Computed values

HSE06 predicts that In₂SnGeO₇ [Cm] has a cell volume per atom of 13.8 Å^3/atom.
HSE06 predicts that WTiO₄(010) [P2₁2₁2] (9.9 Å thick film) has a theoretical energy band gap of 1.34 eV.
WC gives substitutional Lu on the Sr site (Lu_Sr) in strontium tungstate (SrWO₄) [C2/c] (site fraction 1/4) (remark: doubtful: it includes the strain energy of another functional's geometry) a substitutional energy of 1.10 eV.
PBEsol predicts that NiCu(10-10) [P6₃/mmc] (6.4 Å thick film) has a surface formation energy of 2.08 J m⁻².
rVV10 predicts that substitutional Tl on the Sn site (Tl_Sn) (site 3 of 5) in CdSn₅O₆ [P1] (site fraction 1/15) has a theoretical widest gap in the density of states around EF of 0.440 eV and a theoretical E_gap (HOMO-LUMO) of 0.000 eV.
PBEsol+SOC gives substitutional Ti on the Y site (Ti_Y) in BaYF₅ [P4/mmm] (site fraction 1/4) a total magnetic moment per cell of 1 Bohr magnetons, a maximum atom-resolved spin moment of 0.912 Bohr magnetons and a max. abs. orbital moment on a single atom of 0.012 Bohr magnetons.
LDA predicts that scandium(III) telluride (Sc₂Te₃) [R-3c] (remark: doubtful: it includes the strain energy of another functional's geometry) has an E_f of -1.20 eV per atom.
HISS predicts that BaY₂NiO₅(100) [Immm] (5.6 Å thick film) (remark: not the ground state) has an E_vac − E_CBM of 1.57 eV.
HSE06 gives a neutral O vacancy in CuCo2O4 [Fd-3m] (28-atom cell) a N(E) within ~0.4 eV of EF of 0.024 states/eV per atom, a spin polarisation of the electronic states near the Fermi level of -47.08 %, a total magnetic moment per cell of 4 Bohr magnetons and a maximum atom-resolved spin moment of 0.778 Bohr magnetons.
r2SCAN predicts that MoSi2-type Au2Al [I4/mmm] has a cell volume per atom of 16.4 Å^3/atom.
r²SCAN+rVV10 gives neutral C at an interstitial site (Cᵢ) in Co₃Ni₄Al₇ [Pm] (pure-element reservoirs, 28-atom supercell) an E_form of 3.01 eV.
PBEsol predicts that Ti₂MoNi [Fm-3m] has a cell volume per atom of 14.0 Å^3/atom.